At the r2SCAN+rVV10 level, the reaction [C4H9S]* + LaCp3 → C5H5* + [C4H9S]La(C5H5)2* (LaCp3 = tris(cyclopentadienyl)lanthanum) at a full inhibitor layer of butanethiol (bound by BuSH + OH* → C4H9S* + H2O; 3.3 per nm²) on amorphous HfO$_2$ surface with an OH density of 6.7 nm⁻² (1.19 nm² cell) (remark: an unconfirmed saddle; one patch of a glass that a learned potential made) shows a Bader charge of the reacting Hf atom at the transition state of 2.66 e, a Bader charge of the reacting S atom at the transition state of -0.65 e and a Bader charge of the reacting La atom at the transition state of 1.85 e.